Formula & Symmetry & Case & Functional & Remark & Result \\
\hline
HfO$_{2}$ & Pca2$_{1}$ & Y replacing Hf paired with Y replacing Hf, ground-state structure at each charge state q & DD-r2SCAN & the pair may not be bound; not checked against measurements & lowest principal value of the elastic dipole (positive if it expands the crystal) (charge -2, Fermi level at the valence band top) 16.6 eV; middle principal value of the elastic dipole (positive if it expands the crystal) (charge -2, Fermi level at the valence band top) 22.0 eV; highest principal value of the elastic dipole (positive if it expands the crystal) (charge -2, Fermi level at the valence band top) 29.7 eV \\
4H-SiC & P63mc & Be on Si's site next to interstitial F, in its lowest form at each charge & DD-r2SCAN & not checked against measurements & lowest principal value of the elastic dipole (positive if it expands the crystal) (charge -1, Fermi level at the valence band top) 1.2 eV; middle principal value of the elastic dipole (positive if it expands the crystal) (charge -1, Fermi level at the valence band top) 3.7 eV; highest principal value of the elastic dipole (positive if it expands the crystal) (charge -1, Fermi level at the valence band top) 30.7 eV \\
w-AlN & - & Si replacing Al paired with Y replacing Al, ground-state structure at each charge state q & DD-r2SCAN & not checked against measurements & lowest principal value of the elastic dipole (positive if it expands the crystal) (charge 0) 13.0 eV; middle principal value of the elastic dipole (positive if it expands the crystal) (charge 0) 13.3 eV; highest principal value of the elastic dipole (positive if it expands the crystal) (charge 0) 18.0 eV \\
alpha-quartz SiO$_{2}$ & - & Mg replacing Si paired with S replacing O, ground-state structure at each charge state q & DFT-r2SCAN & not checked against measurements & lowest principal value of the elastic dipole (positive if it expands the crystal) (charge 0) -5.6 eV; middle principal value of the elastic dipole (positive if it expands the crystal) (charge 0) 2.5 eV; highest principal value of the elastic dipole (positive if it expands the crystal) (charge 0) 13.2 eV \\
HfSiO4 & I41/amd & F on O's site next to P on Si's site, in its lowest form at each charge & DD-r2SCAN & not checked against measurements & lowest principal value of the elastic dipole (positive if it expands the crystal) (charge -4, Fermi level at the valence band top) 17.9 eV; middle principal value of the elastic dipole (positive if it expands the crystal) (charge -4, Fermi level at the valence band top) 26.8 eV; highest principal value of the elastic dipole (positive if it expands the crystal) (charge -4, Fermi level at the valence band top) 36.7 eV \\
cubic Y$_{2}$O$_{3}$ & - & Al replacing Y paired with the O vacancy, ground-state structure at each charge state q & DD-r2SCAN & not checked against measurements & lowest principal value of the elastic dipole (positive if it expands the crystal) (charge +2, Fermi level at the valence band top) -18.9 eV; middle principal value of the elastic dipole (positive if it expands the crystal) (charge +2, Fermi level at the valence band top) -8.9 eV; highest principal value of the elastic dipole (positive if it expands the crystal) (charge +2, Fermi level at the valence band top) -8.4 eV \\
hexagonal GaN & - & Li replacing Ga paired with the H interstitial, ground-state structure at each charge state q & HSEsol & not checked against measurements & lowest principal value of the elastic dipole (positive if it expands the crystal) (charge -1, Fermi level at the valence band top) 3.6 eV; middle principal value of the elastic dipole (positive if it expands the crystal) (charge -1, Fermi level at the valence band top) 3.6 eV; highest principal value of the elastic dipole (positive if it expands the crystal) (charge -1, Fermi level at the valence band top) 6.7 eV \\
alpha-Al2O3 & R-3c & Ge on Al's site next to Ge on Al's site, in its lowest form at each charge & DFT-r2SCAN & not checked against measurements & lowest principal value of the elastic dipole (positive if it expands the crystal) (charge 0) 16.5 eV; middle principal value of the elastic dipole (positive if it expands the crystal) (charge 0) 23.2 eV; highest principal value of the elastic dipole (positive if it expands the crystal) (charge 0) 23.2 eV \\
β-Ga$_{2}$O$_{3}$ & - & Cl replacing O paired with Mg replacing Ga, ground-state structure at each charge state q & DD-r2SCAN & not checked against measurements & lowest principal value of the elastic dipole (positive if it expands the crystal) (charge 0) 12.6 eV; middle principal value of the elastic dipole (positive if it expands the crystal) (charge 0) 14.3 eV; highest principal value of the elastic dipole (positive if it expands the crystal) (charge 0) 18.0 eV \\
monoclinic ZrO$_{2}$ & - & Sr replacing Zr paired with the O vacancy, ground-state structure at each charge state q & DFT-r2SCAN & not checked against measurements & lowest principal value of the elastic dipole (positive if it expands the crystal) (charge 0) 6.9 eV; middle principal value of the elastic dipole (positive if it expands the crystal) (charge 0) 9.8 eV; highest principal value of the elastic dipole (positive if it expands the crystal) (charge 0) 14.8 eV \\
diamond cubic Si & - & substitutional Ag paired with the H interstitial, ground-state structure at each charge state q & DD-r2SCAN & - & lowest principal value of the elastic dipole (positive if it expands the crystal) (charge -1, Fermi level at the valence band top) 0.4 eV; middle principal value of the elastic dipole (positive if it expands the crystal) (charge -1, Fermi level at the valence band top) 5.8 eV; highest principal value of the elastic dipole (positive if it expands the crystal) (charge -1, Fermi level at the valence band top) 10.6 eV \\
cubic diamond (C) & - & substitutional Zr, ground-state structure at each charge state q & DFT-HSE06 & - & lowest principal value of the elastic dipole (positive if it expands the crystal) (charge 0) 22.6 eV; middle principal value of the elastic dipole (positive if it expands the crystal) (charge 0) 58.0 eV; highest principal value of the elastic dipole (positive if it expands the crystal) (charge 0) 58.0 eV \\
zinc-blende ZnS & F-43m & Ag on Zn's site next to Cl on S's site, in its lowest form at each charge & DFT-r2SCAN & not checked against measurements & lowest principal value of the elastic dipole (positive if it expands the crystal) (charge +1, Fermi level at the valence band top) 3.6 eV; middle principal value of the elastic dipole (positive if it expands the crystal) (charge +1, Fermi level at the valence band top) 7.4 eV; highest principal value of the elastic dipole (positive if it expands the crystal) (charge +1, Fermi level at the valence band top) 9.0 eV \\
zinc-blende GaAs & F-43m & C on As's site next to Se on As's site, in its lowest form at each charge & DFT-r2SCAN & - & lowest principal value of the elastic dipole (positive if it expands the crystal) (charge 0) -11.4 eV; middle principal value of the elastic dipole (positive if it expands the crystal) (charge 0) -11.4 eV; highest principal value of the elastic dipole (positive if it expands the crystal) (charge 0) -9.9 eV \\
ordered Hf$_{0.5}$Zr$_{0.5}$O$_{2}$ & Pc & C replacing O paired with Y replacing Zr, ordered alloy, ground-state structure in each charge state & DFT-HSE06 & the supercell may bias an open shell's anisotropy; not checked against measurements & lowest principal value of the elastic dipole (positive if it expands the crystal) (charge +2, Fermi level at the valence band top) 10.9 eV; middle principal value of the elastic dipole (positive if it expands the crystal) (charge +2, Fermi level at the valence band top) 16.6 eV; highest principal value of the elastic dipole (positive if it expands the crystal) (charge +2, Fermi level at the valence band top) 23.6 eV \\
rock-salt MgO & - & N replacing O paired with N replacing O, ground-state structure at each charge state q & DFT-r2SCAN & the supercell may bias an open shell's anisotropy; not checked against measurements & lowest principal value of the elastic dipole (positive if it expands the crystal) (charge +2, Fermi level at the valence band top) 6.6 eV; middle principal value of the elastic dipole (positive if it expands the crystal) (charge +2, Fermi level at the valence band top) 12.3 eV; highest principal value of the elastic dipole (positive if it expands the crystal) (charge +2, Fermi level at the valence band top) 27.0 eV \\